Simulation summary

compound	space group	experiment	method	result
FeCo7	Im-3m	-	DFT-r2SCAN	ρ 8.82 g/cm^3; cohesive energy 4.75 eV/atom; DOS at the Fermi level 0.82 per eV per atom
orthorhombic CaGeO3 perovskite	-	density 5.17 g/cm³ (perovskite)	DFT-r2SCAN	ρ 5.15 g/cm^3; decomposition energy (negative if stable) 65 meV atom⁻¹; cohesive energy 5.37 eV/atom
Sc3O4Br	Cmcm	-	DFT-r2SCAN	ρ 4.11 g/cm^3; decomposition energy (negative if stable) 28 meV atom⁻¹; cohesive energy 6.61 eV/atom
Tl3BiTe	P2_1/m	-	DFT-r2SCAN	ρ 8.86 g/cm^3; decomposition energy (negative if stable) 24 meV atom⁻¹; cohesive energy 2.36 eV/atom; DOS at the Fermi level 0.04 per eV per atom
YTaCo4B4	P4/mmm	-	DFT-r2SCAN	ρ 8.62 g/cm^3; decomposition energy (negative if stable) 40 meV atom⁻¹; cohesive energy 6.05 eV/atom; DOS at the Fermi level 0.51 per eV per atom
Zr5Rh2In4	Pbam	-	DFT-r2SCAN	ρ 8.23 g/cm^3; decomposition energy (negative if stable) -37 meV atom⁻¹; cohesive energy 5.09 eV/atom; DOS at the Fermi level 0.27 per eV per atom
Bi(N3)3	P-1	-	DFT-r2SCAN	ρ 3.93 g/cm^3; decomposition energy (negative if stable) 601 meV atom⁻¹; cohesive energy 3.95 eV/atom
Sr2Bi2O2S3	C2/m	-	r2SCAN+rVV10	ρ 5.93 g/cm^3; cohesive energy 4.39 eV/atom